Computed values

* gaseous SnH2Cl2, name: dichlorodihydridotin: ωB97M-V//ωB97X-D3(BJ) change in the cation's energy on relaxing from the neutral's geometry -0.71 eV
* Si0.5Ge0.5(100)-(2×1), with one H on each dimer atom, Hf atom (in C9H24HfN3; bonded to 3 N, and to Si of the surface) of the adsorbed product of the step Si-H* + Hf(NEtMe)4 → Si-Hf(NEtMe)3* + HNEtMe, coverage 0.82 per nm²: r²SCAN+rVV10 (remark: one random arrangement of the alloy; the product may have lower forms) shortest bond length Hf-N 2.00 Å, longest bond length Hf-N 2.01 Å, bond length Hf-Si (to the surface) 2.78 Å, height above the adsorbate-free surface's top heavy atom 2.8 Å
* amorphous InGaZnO4 generated with a cooling rate of 3 K/ps, O atom (bonded to 2 In, 1 Ga and 1 Zn; 2.56 Å from the defect) at interstitial H (charge -1; as H on metal; nearest metals Ga at 1.7 Å, Zn at 1.8 Å, Ga at 2.5 Å, In at 2.9 Å and In at 3.2 Å): HSE06 on r²SCAN geometries (remark: such values missed their lab check; a learned potential made the glass; usually not the lowest form at this charge) quadrupole coupling C_Q of ¹⁷O -1.15 MHz
* amorphous SiOCN with 11% H (modelled as Si40O40N18C10H14), reaction Si-N + HCl → Si-Cl + H-N of one molecule with one Si-N bond, at one 1.72 Å bond picked as typical, with the attacked Si bonded to 2 O and 2 N, and the leaving N to 3 Si at angles of 122° and 127° to the bond: r²SCAN+rVV10 (remark: this method missed its lab check on reaction energies; the glass is a bond-switching model; the attacked bond doesn't fully break) reaction energy (from the free gas and the empty glass, negative if favourable) 1.20 eV
* O2 on Ru(0001) with every fcc hollow filled by H, molecularly adsorbed at 0.99 per nm²: r²SCAN+rVV10 (remark: at best metastable, as a reacted form is lower in r2SCAN+rVV10; a bond of the surface opens) shortest bond from adsorbate O to surface Ru 2.02 Å, largest change in O-O bond length on adsorption 0.193 Å
* Si DB with N_2O backbonding near the Si4O5N2/Si(001) interface, 1.9 Å into the amorphous Si4O5N2 from interface 1, total charge 0, reaction: Si-H + H′2 → Si-H′ + HH′: HISS + transition-state theory with a kT/h prefactor (remark: one path at one site in one model; not checked against measurements) log10 of the zero-point-corrected forward rate per second (at 125 °C) -24.8, log10 of the zero-point-corrected forward rate per second (at 400 °C) -9.2, log10 of the zero-point-corrected reverse rate per second (at 125 °C) -25.4, log10 of the zero-point-corrected reverse rate per second (at 400 °C) -9.5
* gas-phase reaction InBr3(C2H4) → InBr3 + C2H4: r²SCAN-D4//PBE0-D3(BJ) (remark: this method missed its lab check) bond dissociation enthalpy at 298 K 48.1 kJ/mol
* amorphous Al2O3 with 7.2 OH per nm², reaction O-H* + AlMe2(OiPr) → O-AlMe2* + iPrOH (AlMe2(OiPr) = isopropoxodimethylaluminium), 1.11 nm² cell, gas at 10 Pa: transition-state theory on optB88-vdW//r²SCAN+rVV10 (remark: r2SCAN+rVV10 missed its lab check on sticking probabilities; an unconfirmed saddle; includes a surface proton's move; one patch of a glass that a learned potential made; the slab has a lower form; with estimated vibrations) log10 of the net rate per site in s⁻¹, ignoring competing reactions (150 °C) 4.4, log10 of the net rate per site in s⁻¹, ignoring competing reactions (250 °C) 4.3, log10 of the net rate per site in s⁻¹, ignoring competing reactions (350 °C) 4.3, log10 of the net rate per site in s⁻¹, ignoring competing reactions (450 °C) 4.3